Simulation summary

TiPdAu6 in C2/m, +1% uniaxial strain along [100] | DFT-PBEsol | atomic volume 16.4 Å^3/atom
Cd5V4O12 in C2/c | DFT-PBEsol | atomic volume 12.2 Å^3/atom
Ag3Cu2Pd2 in Cm, +3% biaxial strain in the (010) plane | DFT-r2SCAN | atomic volume 15.1 Å^3/atom
Ga3Al5N7P in P3m1 | DFT-r2SCAN | atomic volume 11.7 Å^3/atom